DFT results

3R-stacked bilayer MoS2 (AbA BcB) (+1% in-plane biaxial strain, sites labeled bottom to top, uppercase for anions and lowercase for cations) was studied in rev-vdW-DF2 (remark: not checked against measurements), where its valence band maximum with respect to the top-surface vacuum level equals -5.672 eV and its energy of the conduction band bottom with the top-side vacuum level set to zero equals -4.635 eV.
a 6-layer stack of H-MoTe2 in AbA BcB AbA BcB AbA BcB stacking (sites lettered from the bottom, anions in capitals) was studied in HSE06 on r2SCAN+rVV10 geometries (remark: not checked against measurements), where its zone-center VBM energy with the top-side vacuum level set to zero equals -5.155 eV, its VBM weight on layer 1 from the bottom equals 3 %, its VBM weight on layer 2 from the bottom equals 18 %, its VBM weight on layer 3 from the bottom equals 29 %, its VBM weight on layer 4 from the bottom equals 32 % and its VBM weight on layer 5 from the bottom equals 15 %.
Within r2SCAN+rVV10, a 5-layer stack of WSe2 in AbA BcB CbC AcA CbC stacking (anion positions in capital letters, lowest atomic plane first) (remark: not checked against measurements) is found to have a zone-center VBM energy with the top-side vacuum level set to zero of -5.080 eV, a VBM weight on layer 1 from the bottom of 6 %, a VBM weight on layer 2 from the bottom of 30 %, a VBM weight on layer 3 from the bottom of 40 %, a VBM weight on layer 4 from the bottom of 20 % and a VBM weight on layer 5 from the bottom of 4 %.
a 5-layer stack of WS2 in AbA BcB CbC AcA CaC stacking (sites lettered from the bottom, anions in capitals) was studied in rev-vdW-DF2 with spin-orbit coupling (remark: not checked against measurements), where its zone-center VBM energy with the top-side vacuum level set to zero equals -5.317 eV, its VBM weight on layer 1 from the bottom equals 6 %, its VBM weight on layer 2 from the bottom equals 32 %, its VBM weight on layer 3 from the bottom equals 40 %, its VBM weight on layer 4 from the bottom equals 19 % and its VBM weight on layer 5 from the bottom equals 3 %.
R-type (parallel) bilayer InSe with the stacking sequence AbbA BccB (anion positions in capital letters, lowest atomic plane first) was studied in optB86b-vdW (remark: not checked against measurements), where its valence band maximum with respect to the top-surface vacuum level equals -5.824 eV and its energy of the conduction band bottom with the top-side vacuum level set to zero equals -4.793 eV.
a 5-layer stack of BN in Ab Ca Ac Ca Ab stacking (anion positions in capital letters, lowest atomic plane first) was studied in optB86b-vdW (remark: not checked against measurements), where its valence band maximum with respect to the top-surface vacuum level equals -5.870 eV and its energy of the conduction band bottom with the top-side vacuum level set to zero equals -1.599 eV.
a 4-monolayer MoSe2 film with an AbA BaB AcA CaC layer arrangement (anion positions in capital letters, lowest atomic plane first) was studied in HSE06 on r2SCAN+rVV10 geometries (remark: not checked against measurements), where its zone-center VBM energy with the top-side vacuum level set to zero equals -5.471 eV, its VBM weight on layer 1 from the bottom equals 6 %, its VBM weight on layer 2 from the bottom equals 33 %, its VBM weight on layer 3 from the bottom equals 47 %, its VBM weight on layer 4 from the bottom equals 13 % and its E_CBM(0.56 Γ→K) − E_vac (top side) equals -3.937 eV.
Within HSE06 on r2SCAN+rVV10 geometries, a stack of MoS2, WS2 and WS2 (bottom to top) in AbA BcB CaC stacking (sites labeled bottom to top, uppercase for anions and lowercase for cations, strained to the same lattice parameter) (remark: not checked against measurements) is found to have a zone-center VBM energy with the top-side vacuum level set to zero of -5.672 eV, a VBM weight on layer 1 from the bottom of 10 %, a VBM weight on layer 2 from the bottom of 58 %, a VBM weight on layer 3 from the bottom of 31 %, a CB edge position (K point) vs. top vacuum level of -4.297 eV and a CBM weight on layer 1 from the bottom of 100 %.